Q: What does r2SCAN meta-GGA give for CdPb4Se3Te2 [Cm]?
A: The mean distance from the Pb site to its 4 nearest neighbours is 3.111 Å.

Q: What does HSE06+D3 give for CCl3F3Pb [C2/m]?
A: The mean distance from the Pb site to its 4 nearest neighbours is 2.368 Å.

Task: estimate the HSE06 hybrid DFT result for Cd5Pb3S7Te [Cm].
Answer: mean distance from the Pb site to its 4 nearest neighbours 2.859 Å

Q: What does r2SCAN meta-GGA give for Pb3ZnSe3Te [Pm]?
A: The mean distance from the Pb site to its 4 nearest neighbours is 3.007 Å.

Task: estimate the r2SCAN meta-GGA result for CdPbHg4Zn2Te8 [Cm].
Answer: mean distance from the Pb site to its 4 nearest neighbours 3.110 Å

Q: What does DFT (PBEsol) give for Pb3Zn2Te5 [Cm]?
A: The mean distance from the Pb site to its 4 nearest neighbours is 3.137 Å.

Q: What does r2SCAN meta-GGA give for Cu2HgPbSe2Te2 [C2]?
A: The mean distance from the Pb site to its 4 nearest neighbours is 2.834 Å.

Task: estimate the r2SCAN meta-GGA result for BaAg2PbSSe3 [Cm].
Answer: mean distance from the Pb site to its 4 nearest neighbours 2.831 Å

Task: estimate the r2SCAN meta-GGA result for PbSi4C5 [Cm].
Answer: mean distance from the Pb site to its 4 nearest neighbours 2.217 Å